{"compound": "Ru(C6H6)(chd) adsorbed on Ru(0001) precovered with 10.1 H per nm²", "system": "1.59 nm² cell, chd: 1,3-cyclohexadiene", "method": "rev-vdW-DF2", "remark": "the search may have missed a lower arrangement of the layer", "shortest bond from adsorbate C to surface Ru [Å]": 2.31, "longest Ru-C bond length within the adsorbate [Å]": 2.29, "longest C-C bond length within the adsorbate [Å]": 1.54}